First-principles data

Compound; Symmetry; System; Theory; Remark; Result
Y2CsF7; Cmmm; V_F× (site 3 of 3), 40-site supercell, all Δμ = 0 relative to the elemental phases; LDA; doubtful: it includes the strain energy of another functional's geometry; formation energy 6.86 eV
InSc2Y3N6(100) slab; C2/m; film thickness 15.0 Å; HSE12; -; valence band maximum below the vacuum level 3.68 eV
MoO2; -; (110) surface slab, ~10 Å thick, outermost O replaced by Se; optB88-vdW; -; work function φ 4.98 eV
Pt3SrSi2; P6/mmm; Sb_Si, 16.7% Sb doping; r²SCAN; -; electronic DOS in a window of about ±0.4 eV centered on the Fermi energy 0.461 states/eV per atom
Al2GaPdLa; Imm2; -; optB88-vdW; doubtful: it includes the strain energy of another functional's geometry; E_f -0.73 eV atom⁻¹
W7Ti; P-4m2; Zr_Ti, 1 in every 4 substituted; HSE; -; substitution energy E_sub 0.80 eV
BaCo2P2O8; R-3; -; PBEsol+U; -; maximum spin magnetic moment on a single atom 2.706 Bohr magnetons
γ2-Al8Mn5; R3m; Na_Mn (next to 3 Al and 9 Mn), 1 in every 10 substituted; HISS; -; "electronic DOS in a window of about ±0.4 eV centered on the Fermi energy 0.385 states/eV per atom; spin polarization around the Fermi energy -21.45 %; maximum spin magnetic moment on a single atom 4.250 Bohr magnetons"
Mn2TiO6(10-10) slab; P-31m; film thickness 8.3 Å; r²SCAN; not the ground state; maximum spin magnetic moment on a single atom 2.509 Bohr magnetons
Ga2NiY(001) slab; Cmcm; film thickness 13.1 Å; GGA-PBEsol; -; surface energy 1.69 J/m^2
Ag3PSe4(100) slab; Pmn2_1; film thickness 15.7 Å; LDA; -; valence band maximum below the vacuum level 5.50 eV
Ti3RhCu2; P4/mmm; -; r²SCAN; -; volume 14.5 Å³ per atom
Cu2MgO4; Imma; N_O (next to 2 Cu and 2 Mg), 6.25% N doping; r²SCAN; doubtful; "electronic DOS in a window of about ±0.4 eV centered on the Fermi energy 0.504 states/eV per atom; spin polarization around the Fermi energy -42.35 %; net μ_spin per cell 2.344 Bohr magnetons; maximum spin magnetic moment on a single atom 0.844 Bohr magnetons"
Bi3Hg4Ba4K4Sb; P-43m; -; SevenNet-l3i5 (machine-learned potential); -; "isotropic shear modulus μ (Hill approximation) 5.93 GPa; E_VRH 16.19 GPa; Γ-point frequency of the computational cell's topmost phonon branch 105.6 1/cm; mixing enthalpy with respect to F-43m KBaHgBi and F-43m KBaHgSb -0.657 meV/atom; isotropic Poisson ratio (VRH) 0.365; isotropic aggregate VP 2.155 km/s"
La2Rh3Ge; R-3m; -; HSE; -; electronic DOS in a window of about ±0.4 eV centered on the Fermi energy 0.392 states/eV per atom
Al2PdPtZr2; P-6m2; Au_Pd, 1 in every 6 substituted; r²SCAN; -; "a-axis length 4.519 Å; lattice constant c 5.881 Å; avg. dopant–NN distance (11 neighbors) 2.905 Å; change in average atomic volume 0.641 %"